First-principles data

* ceria (CeO₂) (#225), platinum interstitial defect (Ptᵢ), optimal growth conditions for doping, Pt at 0 eV on a chemical-potential scale where the pure element is 0: r²SCAN with HSE06 band edges (remark: a lower state may be missing; an unsure finite-size correction; not checked against measurements) E_f(q = +6, EF = E_VBM) -4.54 eV, E_f(q = +5, EF = E_VBM) -4.08 eV, E_f(q = +4, EF = E_VBM) -3.69 eV
* cubic SrTiO₃, arsenic substituting for oxygen (As_O), under the most favourable growth conditions for the dopant, Δμ_As = -0.14 eV and Δμ_O = -4.27 eV relative to the elemental phases: r²SCAN with HSE06 band edges (remark: an unsure finite-size correction; not checked against measurements) E_f(q = +7, EF = E_VBM) -8.52 eV
* ZnInGaO₄ (#160), iridium substituting for indium (Ir_In), using elemental reference phases for the atomic chemical potentials: HSE (remark: a hybrid suits this metal reservoir poorly; not checked against measurements) E_f(q = +3, EF = E_VBM) -0.15 eV, E_f(q = +2, EF = E_VBM) -0.14 eV
* GaAl7N8 (Cm), Li on Al's site, an ordered alloy, on the 2a site with 4 N neighbours at a mean 1.90 Å, with the pure elements as reservoirs: HSE (remark: not checked against measurements) E_f(q = +1, EF = E_VBM) 6.23 eV, E_f(q = 0, EF = E_VBM) 6.53 eV
* α-quartz SiO₂, chromium substituting for silicon (Cr_Si), under the most favourable growth conditions for the dopant, Δμ_Cr = -4.49 eV and Δμ_Si = -6.86 eV relative to the elemental phases: r²SCAN with HSE06 band edges (remark: the defect may not keep this charge in a larger cell; an unsure finite-size correction; not checked against measurements) E_f(q = -3, EF = E_VBM) 22.38 eV
* ordered In₀.₂₅Al₀.₇₅As (#215), tungsten substituting for aluminum (W_Al), ordered alloy, under the most favorable growth conditions for the defect, Δμ_W = 0 eV and Δμ_Al = -1.09 eV relative to the elemental phases: r²SCAN with HSE06 band edges (remark: not checked against measurements) E_f(q = +2, EF = E_VBM) 1.58 eV, E_f(q = +1, EF = E_VBM) 1.70 eV, E_f(q = 0, EF = E_VBM) 2.99 eV, E_f(q = -1, EF = E_VBM) 4.97 eV, E_f(q = -2, EF = E_VBM) 7.50 eV, formation energy with the Fermi level at midgap 2.78 eV
* zinc-blende ZnSe (#216), carbon interstitial defect (Cᵢ), optimal growth conditions for doping, C at 0 eV on a chemical-potential scale where the pure element is 0: r²SCAN with HSE06 band edges (remark: a lower state may be missing; not checked against measurements) E_f(q = -2, EF = E_VBM) 9.93 eV
* ordered Ge₀.₂₅Si₀.₇₅ (#115), cerium substituting for silicon (Ce_Si), an ordered alloy, on the 2g site with 2 Si + 2 Ge neighbours at a mean 2.38 Å, with chemical potentials relative to the elements of 0 eV for Ce and 0 eV for Si: r²SCAN with HSE06 band edges (remark: not converged with the cell's size; not checked against measurements) E_f(q = +2, EF = E_VBM) 2.09 eV, E_f(q = +1, EF = E_VBM) 1.69 eV, E_f(q = 0, EF = E_VBM) 2.20 eV, E_f(q = -1, EF = E_VBM) 2.82 eV, E_f(q = -2, EF = E_VBM) 4.26 eV, formation energy with the Fermi level at midgap 2.16 eV
* HfZrO4 (P-1), Cd on Zr's site, an ordered alloy, in the growth that favours it most, with chemical potentials relative to the elements of -1.42 eV for Cd and -9.04 eV for Zr: r²SCAN with HSE06 band edges (remark: not checked against measurements) E_f(q = -2, EF = E_VBM) 5.92 eV, formation energy with the Fermi level at midgap 0.54 eV
* PbZrO3 (Pbam), Se on O's site, on the 4f site with 2 Zr neighbours at a mean 2.05 Å, in the growth that favours it most, with chemical potentials relative to the elements of -0.32 eV for Se and -1.47 eV for O: r²SCAN with HSE06 band edges (remark: not converged with the cell's size; a lower state may be missing; not checked against measurements) E_f(q = -1, EF = E_VBM) 7.00 eV
* ferroelectric orthorhombic ZrO₂, silicon interstitial defect (Siᵢ), using elemental reference phases for the atomic chemical potentials: HSE (remark: a lower state may be missing; not checked against measurements) E_f(q = -2, EF = E_VBM) 15.50 eV, E_f(q = -4, EF = E_VBM) 25.42 eV
* β-MoSi₂, tungsten interstitial defect (Wᵢ), optimal growth conditions for doping, W at -0.25 eV on a chemical-potential scale where the pure element is 0: r²SCAN with HSE06 band edges (remark: an unsure finite-size correction; a lower state may be missing; not checked against measurements) E_f(q = -4, EF = E_VBM) 11.52 eV
* cubic CdS (#216), rhenium substituting for cadmium (Re_Cd), μ_Re = 0 eV and μ_Cd = 0 eV, referenced to the elements: r²SCAN with HSE06 band edges + a hydrogenic model with r²SCAN's band mass (remark: not checked against measurements) E_f(q = 0, EF = E_VBM) 4.22 eV
* stibnite (Sb₂S₃), tungsten interstitial defect (Wᵢ), optimal growth conditions for doping, W at -1.68 eV on a chemical-potential scale where the pure element is 0: r²SCAN+rVV10 with HSE06 band edges (remark: a lower state may be missing; an unsure finite-size correction; not checked against measurements) E_f(q = +6, EF = E_VBM) -2.04 eV
* alpha-Sb₂Te₃, niobium substituting for antimony (Nb_Sb), under the most favourable growth conditions for the dopant, Δμ_Nb = -1.31 eV and Δμ_Sb = -0.07 eV relative to the elemental phases: r²SCAN+rVV10 with HSE06 band edges (remark: an unsure finite-size correction; not checked against measurements) E_f(q = +2, EF = E_VBM) 0.73 eV, E_f(q = +1, EF = E_VBM) 0.84 eV, E_f(q = 0, EF = E_VBM) 1.01 eV, formation energy with the Fermi level at midgap 1.01 eV
* Al₇BN₈ (#8), phosphorus substituting for nitrogen (P_N), ordered alloy, Wyckoff position 2a, neighbors: 1 B + 3 Al, mean distance 1.83 Å, elemental reservoirs: HSE (remark: an unsure finite-size correction; not checked against measurements) E_f(q = +6, EF = E_VBM) -2.64 eV
* Ga3AlP4 (P-43m), Si on Ga's site, an ordered alloy, in the growth that favours it most, with chemical potentials relative to the elements of 0 eV for Si and -0.69 eV for Ga: r²SCAN with HSE06 band edges + a hydrogenic model with r²SCAN's band mass (remark: not checked against measurements) E_f(q = 0, EF = E_VBM) 1.27 eV
* rhombohedral BaTiO3 (R3m), Be on Ti's site, in the growth that favours it most, with chemical potentials relative to the elements of -4.85 eV for Be and -8.9 eV for Ti: r²SCAN with HSE06 band edges (remark: not checked against measurements) E_f(q = +2, EF = E_VBM) 1.08 eV, E_f(q = +1, EF = E_VBM) 2.01 eV, E_f(q = -2, EF = E_VBM) 5.25 eV, formation energy with the Fermi level at midgap 1.29 eV
* ordered Ga₀.₈₇₅Al₀.₁₂₅As (#216), palladium substituting for aluminum (Pd_Al), ordered alloy, under the most favorable growth conditions for the defect, Δμ_Pd = -0.75 eV and Δμ_Al = -1.11 eV relative to the elemental phases: r²SCAN with HSE06 band edges (remark: not checked against measurements) E_f(q = 0, EF = E_VBM) 2.05 eV, E_f(q = -1, EF = E_VBM) 2.75 eV, formation energy with the Fermi level at midgap 2.00 eV
* 2H-MoSe2 (P63/mmc), interstitial Ag, in the growth that favours it most, with chemical potentials relative to the elements of 0 eV for Ag: r²SCAN+rVV10 with HSE06 band edges (remark: a lower state may be missing; not checked against measurements) E_f(q = +1, EF = E_VBM) 1.13 eV, E_f(q = 0, EF = E_VBM) 2.45 eV, formation energy with the Fermi level at midgap 1.83 eV
* ordered Mg₀.₇₅Cd₀.₂₅Te (#215), cobalt interstitial defect (Coᵢ), ordered alloy, at the chemical-potential limit that minimizes the defect formation energy, μ_Co = 0 eV referenced to the element: r²SCAN+rVV10 with HSE06 band edges (remark: a lower state may be missing; an unsure finite-size correction; not checked against measurements) E_f(q = +3, EF = E_VBM) 0.54 eV
* diamond-cubic Ge (#227), substitutional iodine (I_Ge), under the most favourable growth conditions for the dopant, Δμ_I = -1.06 eV and Δμ_Ge = 0 eV relative to the elemental phases: r²SCAN with HSE06 band edges (remark: an unsure finite-size correction; not converged with the cell's size; the defect may not keep this charge in a larger cell; not checked against measurements) E_f(q = -2, EF = E_VBM) 6.54 eV
* rhombohedral AlF₃, lead substituting for aluminum (Pb_Al), under the most favourable growth conditions for the dopant, Δμ_Pb = -4.95 eV and Δμ_Al = -11.19 eV relative to the elemental phases: r²SCAN with HSE06 band edges (remark: not converged with the cell's size; not checked against measurements) E_f(q = +1, EF = E_VBM) -1.71 eV, E_f(q = 0, EF = E_VBM) 2.52 eV, E_f(q = -1, EF = E_VBM) 7.62 eV, formation energy with the Fermi level at midgap 2.36 eV
* MgZnSe2 (P-4m2), interstitial Pd, an ordered alloy, in the growth that favours it most, with chemical potentials relative to the elements of -0.18 eV for Pd: r²SCAN+rVV10 with HSE06 band edges (remark: a lower state may be missing; the defect may not keep this charge in a larger cell; an unsure finite-size correction; not checked against measurements) E_f(q = +3, EF = E_VBM) 0.83 eV